With PBEsol, we obtain for hexagonal La₂O₃ (P-3m1, no. 164) ((10-10) plane strained biaxially by +0.75%) (remark: doubtful) a hole conductivity effective mass (directional harmonic mean) of 1.515 m₀.
Calculations on trigonal ScCuO₂ (P3m1, no. 156) with PBE (remark: doubtful) yield a hole conductivity effective mass (directional harmonic mean) of 6.269 m₀.
With r²SCAN+rVV10, we obtain for orthorhombic ScBN₂ (Pmm2, no. 25) a hole conductivity effective mass (directional harmonic mean) of 1.199 m₀.
Calculations on orthorhombic Na₅LiS₆ (Amm2, no. 38) ((001) plane strained biaxially by -0.75%) with PBE yield a hole conductivity effective mass (directional harmonic mean) of 0.988 m₀, a strain energy of 0.411 meV per atom and an average in-plane stress (tensile positive) of -0.405 GPa.